## Li$_{4}$CrGeO$_{6}$ (C2)
r2SCAN+U results
Cr 3d PDOS per atom integrated over occupied states: 3.9
occupied Cr 3d band centre relative to the VBM: -3.08 eV
Ge 4s PDOS per atom integrated over occupied states: 0.6
occupied Ge 4s band centre relative to the VBM: -7.66 eV
Ge 4p PDOS per atom integrated over occupied states: 0.9
occupied Ge 4p band centre relative to the VBM: -5.04 eV

## FeNiGe (P2$_{1}$/m)
DFT (r2SCAN) results
Ge 4p PDOS per atom integrated over occupied states: 3.1
occupied Ge 4p band centre relative to E$_{F}$: -4.53 eV

## Hf$_{2}$NbFe (P4/mmm)
DFT (r2SCAN) results
Hf 5d PDOS per atom integrated over occupied states: 3.0
occupied Hf 5d band centre relative to E$_{F}$: -2.02 eV
Nb 4d PDOS per atom integrated over occupied states: 4.4
occupied Nb 4d band centre relative to E$_{F}$: -1.62 eV
Fe 3d PDOS per atom integrated over occupied states: 6.9
occupied Fe 3d band centre relative to E$_{F}$: -1.59 eV

## ZrPd12Au6 (R-3)
DFT (r2SCAN) results
Zr 4d PDOS per atom integrated over occupied states: 2.6
occupied Zr 4d band centre relative to E$_{F}$: -3.12 eV
Pd 4d PDOS per atom integrated over occupied states: 9.4
occupied Pd 4d band centre relative to E$_{F}$: -2.33 eV
Au 5d PDOS per atom integrated over occupied states: 9.7
occupied Au 5d band centre relative to E$_{F}$: -4.07 eV